- TaNi4Al5 in P4/mmm, (001) plane strained biaxially by +1.5%, remaining dimensions unchanged: rMS-RPBEl density of states within about 0.2 eV of the Fermi level 0.419 states/eV per atom, energy relative to the unstrained cell 6.372 meV/atom, mean in-plane stress, positive in tension 5.323 GPa